Simulation summary

Ca$_3$BN$_3$ (P4/mmm), at 300 K | DFT-r2SCAN | median group velocity v$_g$ of the heat carriers in the most thermally resistive direction 2.6 km s⁻¹ | median heat-carrier lifetime in the least thermally conductive direction 6.6 ps